PBE predicts that Ge1 Pt2 Si1 (Pmc2_1) (remark: doubtful: it includes the strain energy of another functional's geometry) has a formation energy of -0.5 eV per atom. LAK gives GaAlAsSb (P3m1) (remark: doubtful: it includes the strain energy of another functional's geometry) a formation energy of -0.3 eV per atom. PBE predicts that Be1 Co2 Ti1 (Fm-3m) has a formation energy of -0.4 eV per atom. rSCAN gives Ge1 N4 Si2 (P2_1/m) (remark: doubtful: it includes the strain energy of another functional's geometry) a formation energy of -0.9 eV per atom. MACE-MPA-0 (machine-learned potential) predicts that Al1 In1 O3 (R3m) has a formation energy of -2.4 eV per atom. In experiments on ZrO2 (P21/c), the formation enthalpy is -261.5 kcal/mol (monoclinic, 298 K). r²SCAN gives monoclinic ZrO2 a formation energy of -3.8 eV per atom. PBE gives Cd3 Se3 Te1 Zn1 (R3m) a formation energy of -0.6 eV per atom. PBE+D3(BJ) gives Ga2 In6 S3 Se5 (P3m1) a formation energy of -0.5 eV per atom.